Simulation summary

Within HSE06 hybrid DFT, NbAu2 (P6/mmm) (at 12 GPa) is found to have a lowest ω_opt(Γ) (< 0 if imaginary) of 57.47 cm⁻¹.
CTe2 (Pa-3) was studied in vdW-DF2 (remark: without LO-TO splitting), where its highest Γ-point phonon frequency equals 1030 cm⁻¹.
Within PET-OMat-S (machine-learned potential), Lu2RuNi3 (R-3m) (-2.4% biaxial strain in the (10-10) plane) is found to have an average volume per atom of 14.9 Å^3/atom.
Within MACE-MPA-0 (machine-learned potential), TiAu2 (I4/mmm) (+2.4% uniaxial strain along [100], other dimensions held) (remark: without LO-TO splitting) is found to have a highest Γ-point phonon frequency of 194 cm⁻¹.
BaZnGa2Al (I-4m2) (-2% uniaxial strain along [001]) was studied in DFT (PBEsol) (remark: without LO-TO splitting), where its highest Γ-point phonon frequency equals 255 cm⁻¹.
LiSb3O4I2 (Amm2) was studied in DFT (PBEsol), where its average volume per atom equals 18.9 Å^3/atom.
Within DFT (PBEsol), the hafnium titanium silicide HfTiSi (I4/mmm) is found to have a near-Fermi-level density of states (DOS, window half-width ≈ 0.2 eV) of 0.856 states/eV per atom, a GH of 71.35 GPa, a VRH Young's modulus of 183.9 GPa, an elastic tensor component C11 of 188.0 GPa, an elastic tensor component C12 of 144.5 GPa and an elastic tensor component C13 of 83.12 GPa.
Within r2SCAN meta-GGA, the lead cadmium sulfide Pb3Cd2S5 (R-3m) is found to have a unit-cell parameter a of 4.072 angstrom, a cell parameter along the c axis of 50.02 angstrom, a ρ of 6.982 g/cm³ and a mean NN distance of 2.844 angstrom.